First-principles data

Task: estimate the DFT (r2SCAN) result for Zr solute atom at the [001] symmetric tilt Σ5 (310) grain boundary in face-centred cubic Cu (Γ = 1/0.81 atoms/nm²) (remark: not checked against measurements).
Answer: free-surface segregation energy from a substitutional site in bulk Cu (negative if bound) (solute left where the cleavage finds it) -0.34 eV